Calculations on Ni₄Si₂Sr (I4/mcm) with r2SCAN yield a theoretical density of 6.42 g/cm^3, a cohesive energy per atom of 4.67 eV atom⁻¹ and a density of states at the Fermi level of 0.55 per eV per atom.

Calculations on NbRbTe₃ (Pnna) with r²SCAN+rVV10 yield a theoretical density of 5.50 g/cm^3, a cohesive energy per atom of 3.76 eV atom⁻¹ and a density of states at the Fermi level of 0.24 per eV per atom.

Calculations on K2Fe7O11 (P1) with r²SCAN+U yield a theoretical density of 3.69 g/cm^3 and an E_compound − E_competing phases of 164 meV atom⁻¹.

With r2SCAN, we obtain for B₂LaLiO₅ (C222₁) a theoretical density of 4.12 g/cm^3, an E_compound − E_competing phases of 36 meV atom⁻¹ and a cohesive energy per atom of 6.53 eV atom⁻¹.

Calculations on AgHgNaO₂ (I4mm) with r2SCAN yield a theoretical density of 7.74 g/cm^3, an E_compound − E_competing phases of 66 meV atom⁻¹, a cohesive energy per atom of 2.69 eV atom⁻¹ and a density of states at the Fermi level of 0.08 per eV per atom.

With r²SCAN+rVV10, we obtain for I₂OSn₂ (Ibam) a theoretical density of 5.23 g/cm^3, an E_compound − E_competing phases of 73 meV atom⁻¹ and a cohesive energy per atom of 3.36 eV atom⁻¹.

Calculations on GeLuSn (Cmcm) with r2SCAN yield a theoretical density of 9.05 g/cm^3, an E_compound − E_competing phases of 23 meV atom⁻¹, a cohesive energy per atom of 4.38 eV atom⁻¹ and a density of states at the Fermi level of 0.37 per eV per atom.

Calculations on Co₂La (P6/mmm) with r2SCAN yield a theoretical density of 7.19 g/cm^3, a cohesive energy per atom of 4.46 eV atom⁻¹ and a density of states at the Fermi level of 0.28 per eV per atom.